DFT results

| compound | symmetry | theory | result |
|---|---|---|---|
| LaNbSn3 | P6_3/mmc | DFT-r2SCAN | atomic volume 26 Å³/atom |
| C14H14CuN8O12 | P-1 | r2SCAN+rVV10 shifted to the HSE06 gap | principal refractive index at 589 nm (26° from a) 1.54; n at 589 nm along the indicatrix axis 46° from the crystallographic c axis 1.88; refractive index n at 51° from [010] (λ = 589 nm) 2.09 |
| ordered In0.75Al0.25As | P-43m | r2SCAN+rVV10 shifted to the HSE06 gap | RI (long-wavelength limit) 3.22; ε∞ 10.4; index of refraction at 589 nm 3.67; optical absorption edge at 1 μm⁻¹ (direct transitions only) 1.09 eV; calculated absorption onset energy minus bandgap 0.05 eV; optical absorption edge at 10 μm⁻¹ (direct transitions only) 2.45 eV |
| Tl2YBiSe4 | P2/m | r2SCAN+rVV10 | hole effective mass at 6° from the normal to the ab plane 0.25 m0; mh* perpendicular to that direction 0.52 m0 |
| MnNi7As2 | I4/mmm | DFT-r2SCAN | net spin moment 0.0 Bohr magnetons per atom |
| VFeGe | C2/m | DFT-r2SCAN | plasma frequency 2.66 eV; vF,rms 2.37 ×10⁵ m/s; ρλ 17.6 ×10⁻¹⁶ Ω m²; ωp,min 2.15 eV; Drude plasma energy (maximum over directions) 3.08 eV; ρλ product along the best axis 13.6 ×10⁻¹⁶ Ω m² |
| Ca3MgSe4 | P4/mmm | r2SCAN+rVV10 | ab-plane effective electron mass 0.29 m0; me*[001] 11 m0 |
| Sr2Ir2Al3 | C2/m | DFT-r2SCAN | mean Bader atomic volume of strontium 20.0 Å3; mean Bader atomic volume of iridium 37.8 Å3; mean Bader atomic volume of aluminum 12.4 Å3 |
| In4Bi3 | R-3 | r2SCAN+rVV10 | ρλ product along the least favorable axis 27.3 ×10⁻¹⁶ Ω m² |
| HfMnPt6 | P4/mmm | DFT-r2SCAN | total DOS at the Fermi energy calculated with SOC 0.69 per eV per atom; E_coh with spin-orbit coupling 5.83 eV atom⁻¹ |
| Zr4FePt | I422 | DFT-r2SCAN | optical dielectric constant (real part, 633 nm) -6.5; Im(ε) at 633 nm 22 |
| CsSrSmBr6 | P-31c | r2SCAN+rVV10 | n-type DOS effective mass 14 m0; Nc at 300 K 1.3e+21 cm⁻³; splitting between the lowest and second-lowest conduction bands 0.00 eV; hole effective mass 5.4 m0; hole DOS mass mdh 12 m0; effective density of states at the valence band edge at 300 K 1.1e+21 cm⁻³ |
| CrCoIr2 | Pmm2 | DFT-r2SCAN | Cr 3d PDOS per atom integrated over occupied states 5.0; mean energy of the filled chromium 3d states measured from the Fermi level -2.67 eV; Co 3d PDOS per atom integrated over occupied states 7.7; mean energy of the filled cobalt 3d states measured from the Fermi level -2.82 eV; Ir 5d PDOS per atom integrated over occupied states 7.9; mean energy of the filled iridium 5d states measured from the Fermi level -3.78 eV |
| CaMg2WO6 | R3 | DFT-r2SCAN | ab-plane effective electron mass 5.9 m0; me*[001] 4.6 m0 |
| K2HfF6 | Fm-3m | DFT-r2SCAN | electric field gradient Vzz at K 0.00 ×10²¹ V/m²; electric field gradient Vzz at Hf 0.00 ×10²¹ V/m²; electric field gradient Vzz at F 0.59 ×10²¹ V/m²; F quadrupolar asymmetry parameter ηQ 0.00 |
| LaAgGa2 | Cmcm | DFT-r2SCAN | abs. cross section per particle volume (small sphere in water, 400–700 nm) 15 μm²/μm³; abs. cross section per particle volume (small sphere in water, 700–1350 nm) 4.3 μm²/μm³ |